According to PBEsol, ordered Mg0.4Zn0.6Te (space group I-4m2) (+0.75% [110] uniaxial strain) has a low-frequency dielectric constant of 10.1.

According to PBEsol, TlY2RbTe4 (space group P-6m2) has a low-frequency dielectric constant of 15.9.

According to r2SCAN, SnMgLi2Se3S (space group P1) has a low-frequency dielectric constant of 7.2.

At the PBEsol level, IrSrNaH6 (space group P3m1) shows a low-frequency dielectric constant of 10.8.

According to PBEsol, potassium bisulfide (KHS) (space group P2_1/m) ((001) biaxial strain, ε = +1.2%) has a low-frequency dielectric constant of 7.0.

According to PBEsol, ordered AlP0.5As0.25Sb0.25 (space group Pmm2) (remark: doubtful) has a low-frequency dielectric constant of 11.8.

At the r2SCAN level, Mg6SSe5 (space group C2/m) shows a low-frequency dielectric constant of 17.1.

At the r2SCAN+D3(BJ)-ATM level, CuRbO (space group I4/mmm) shows a low-frequency dielectric constant of 6.4.